DFT results

Task: estimate the HSE result for Cs3In2O6Tl (C2/m) (remark: doubtful: it includes the strain energy of another functional's geometry).
Answer: ΔH_mix relative to CsTlO2 (R-3m) and CsInO2 (R-3m) 0.906 meV per atom